Calculated properties

crystal & symmetry & functional & mean atomic volume [A^3/atom] \\
\hline
Cd3SbI3 & Pm-3m & optB88-vdW & 33 \\
Mo4IrRhNi2 & P4/mmm & DFT (LDA) & 13 \\